r2SCAN molecular dynamics run on WSe₂ (monolayer), one impact of a neutral 5 eV H atom, incident along the normal, on a line that passes 0.51 Å from Se at the top and 1.48 Å from W 1.7 Å below the top, slab at 0 K (remark: not checked against measurements; one trajectory, not a mean) finished: H reflection angle (from the surface normal) = 69 degrees, angle between the incoming and outgoing velocity vectors of the reflected hydrogen = 111 degrees